RuAl (Pm3̄m), In randomly substituted for Ru, 11.8 per 100 lattice sites, or 24% of the Ru sites, atoms at rest, averaged over directions by r2SCAN + Kubo-Greenwood on PBEsol geometries => residual resistivity ρ0 115 uOhm cm, specific residual resistivity of the defects ρ0/c 9.8 μΩ cm per % of sites